Simulation summary

## tetragonal TaYBa<sub>2</sub>O<sub>6</sub>
r2SCAN meta-GGA results
phonon thermal conductivity κ<sub>ph</sub> in the direction where it is highest, from the Boltzmann equation with r2SCAN at 300 K: 2.20 W/(m K)
cutoff MFP giving half of the total lattice thermal conductivity at 300 K by the BTE with the r2SCAN meta-GGA: 1.9 nm
mean κ<sub>lat</sub> at 300 K with no phonon–isotope scattering (r2SCAN phonon BTE): 2.10 W/(m K)
Γ<sub>4ph</sub>/Γ<sub>total</sub> of heat-carrying phonons at 300 K (r2SCAN, BTE): 22 %

## Y2Mg2In (I4/mmm)
r2SCAN, from the optical spectrum results
Drude plasma energy ħω_p: 3.37 eV

## CaTiO3 (R-3), no spin
r2SCAN meta-GGA results
enthalpy of formation: -3.4 eV/atom
experiment: CaTiO3 (α): formation enthalpy -1658.5 kJ/mol (298 K)

## Fe2GaAl (I4/mmm)
r2SCAN meta-GGA results
cell volume per atom: 13 Å³/atom

## cubic PdH<sub>3</sub> (Pm-3m)
PET-MAD, harmonic (on a structure that the potential relaxed and DFT didn't) results
lowest Γ-point optical phonon frequency from a machine-learned potential (negative if imaginary): -225 cm⁻¹
ω<sub>max</sub>(Γ) (MLIP, no LO-TO splitting): 1525 cm⁻¹
lowest cell-doubling zone-boundary phonon frequency (MLIP, imaginary modes shown as negative): -428 cm⁻¹
frequency of the most unstable phonon mode with a machine-learned interatomic potential (negative, or 0 if all modes are stable): -428 cm⁻¹
upper limit of the phonon spectrum predicted by an ML potential: 1895 cm⁻¹

## tetragonal BiZnSrSb (I4/mmm)
r2SCAN+rVV10 results
cell volume per atom: 28 Å³/atom

## orthorhombic YLa<sub>3</sub>I<sub>2</sub>O<sub>12</sub>Cl<sub>2</sub> (P2<sub>1</sub>2<sub>1</sub>2), compare: mixture
DFT-LDA results
DFT-LDA bandgap E<sub>g</sub>: 2.90 eV

## monoclinic RuTh<sub>3</sub> (C2/m)
r2SCAN meta-GGA results
net magnetization: 0.0 Bohr magnetons per atom

## rhombohedral AlInBi<sub>2</sub>Se<sub>5</sub> (R3m)
optB86b-vdW results
cell volume per atom: 28 Å³/atom

## BaSmO(BO3) (P-6m2)
r2SCAN meta-GGA results
cell volume per atom: 15 Å³/atom

## hexagonal Ti<sub>2</sub>BeN<sub>3</sub> (P6<sub>3</sub>mc)
r2SCAN+rVV10 results
bandwidth of hyperbolic dispersion: 0.78 eV
CIE 1976 a,b chroma: 6
CIELAB lightness: 61
red–green coordinate a*: -5
b* value: 2
minimum principal-axis plasma energy ħω_p,min: 0.39 eV

## SbB3O6 (C2)
r2SCAN meta-GGA results
calculated E<sub>P</sub> at the smallest direct gap: 1.63 eV

## AuTeSe (P2/c)
r2SCAN+rVV10 results
flat-surface solar absorptance: 39 %
localised surface plasmon Q factor (−ε<sub>1</sub>/ε<sub>2</sub>) for 633 nm light: 0.24
reflectance (633 nm): 65 %
visible light transmission (VLT) at 200 nm film thickness: 0.0 %
difference in %R between polarizations (λ = 633 nm): 2 points

## rhombohedral Bi<sub>2</sub>Po<sub>2</sub>Te (R-3m)
rev-vdW-DF2 results
enthalpy of formation: -0.2 eV/atom

## trigonal ZrLi<sub>2</sub>N<sub>2</sub> (P-3m1)
r2SCAN meta-GGA results
static relative permittivity ε<sub>s</sub> entering the polaron model: 36.1

## triclinic Na<sub>2</sub>H<sub>4</sub>Te<sub>2</sub>O<sub>7</sub> (P-1)
r2SCAN meta-GGA results
net magnetization: 0.0 Bohr magnetons per atom

## dolomite-type SrSnB<sub>2</sub>O<sub>6</sub>
r2SCAN+rVV10 results
net magnetization: 0.0 Bohr magnetons per atom

## orthorhombic PtRb<sub>2</sub>P<sub>2</sub> (Cmcm)
r2SCAN+rVV10 results
ρ<sub>calc</sub>: 5.40 g/cm3
E<sub>compound</sub> − E<sub>competing</sub> phases: 248 meV atom⁻¹
E<sub>coh</sub>: 3.35 eV/atom
electronic density of states at the Fermi level N(E<sub>F</sub>): 0.69 per eV per atom

## monoclinic Al<sub>4</sub>Hg<sub>5</sub>Ag<sub>2</sub>Se<sub>12</sub> (P2<sub>1</sub>)
HSE06 hybrid DFT results
calculated minimum direct energy gap: 1.41 eV

## ReO3 (P6322)
phonons alone in r2SCAN, at 300 K results
electron mean free path λ at 300 K (r2SCAN): 13.9 nm

## AgScS2 (C2)
r2SCAN meta-GGA results
static relative permittivity: 19

## V5NiGe2 (I4/mcm)
DFT (PBEsol) results
calculated VBM–CBM gap: 0.0 eV

## triclinic SnTi<sub>7</sub>Cd<sub>5</sub>O<sub>20</sub> (P1)
r2SCAN meta-GGA results
enthalpy of formation: -2.5 eV/atom

## tetragonal ScSr<sub>2</sub>AsS<sub>2</sub> (I4/mmm)
r2SCAN meta-GGA results
cell volume per atom: 25 Å³/atom